subsurface H interstitial at the Si-terminated TaSi2(10-12) surface, the most weakly bound atom of an adsorbed layer of 9.8 H atoms/nm² (10 per cell), with the others left on the surface, most stable site 2.15 to 4.3 Å deep; r²SCAN+rVV10 on rescaled rev-vdW-DF2 geometries (remark: the same calculation in rev-vdW-DF2 missed its lab check on pure metals; reference state: metastable, as a structure with another adatom moved lies lower); energy with respect to surface-adsorbed H 0.93 eV
interstitial hydrogen impurity just beneath the (10-11) face of ruthenium, the most weakly bound atom of an adsorbed layer of 15.1 H atoms/nm² (10 per cell), with the others left on the surface, most stable site up to 2.15 Å deep; rev-vdW-DF2 (remark: this method missed its lab check on pure metals); energy with respect to surface-adsorbed H 0.86 eV
C49-TiSi2(021), Si termination, with H in a subsurface interstitial site, axes a < c < b, the most weakly bound atom of an adsorbed layer of 9.8 H atoms/nm² (8 per cell), with the others left on the surface, most stable site up to 2.37 Å deep; RPBE on rescaled rev-vdW-DF2 geometries (remark: the same calculation in rev-vdW-DF2 missed its lab check on pure metals; the real surface would probably be partly covered by its own adatoms; metastable, as a structure with another adatom moved lies lower); energy with respect to surface-adsorbed H 1.07 eV
interstitial hydrogen impurity just beneath the (111) face of platinum, the most weakly bound atom of an adsorbed layer of 10.6 H atoms/nm² (5 per cell), with the others left on the surface, most stable site 2.15 to 4.3 Å deep; BEEF-vdW on rescaled rev-vdW-DF2 geometries (remark: the same calculation in rev-vdW-DF2 missed its lab check on pure metals); energy with respect to surface-adsorbed H 0.82 eV
H in a subsurface interstitial site of stepped Ir(211), the most weakly bound atom of an adsorbed layer of 15.1 H atoms/nm² (11 per cell), with the others left on the surface, most stable site up to 2.15 Å deep; rev-vdW-DF2 (remark: this method missed its lab check on pure metals); energy with respect to surface-adsorbed H 1.33 eV
H occupying an interstitial site under the Si-terminated (10-11) surface of hex-MoSi2, the most weakly bound atom of an adsorbed layer of 9.8 H atoms/nm² (7 per cell), with the others left on the surface, most stable site up to 2.15 Å deep; r²SCAN+rVV10 on rescaled rev-vdW-DF2 geometries (remark: the same calculation in rev-vdW-DF2 missed its lab check on pure metals); energy with respect to surface-adsorbed H 1.23 eV